First-principles data

rhombohedral Ca$_{3}$YPd$_{8}$ in R3m by r²SCAN => absorption of a small sphere in water (400 to 700 nm) 20 μm²/μm³, absorption of a small sphere in water (700 to 1350 nm) 5.1 μm²/μm³
trigonal BaFeCd$_{2}$H$_{8}$ in P$\bar{3}$m1 by r²SCAN => nearest neighbours (Fe–H) 1.57 Å, nearest neighbours (Cd–H) 1.91 Å, nearest neighbours (Ba–H) 2.75 Å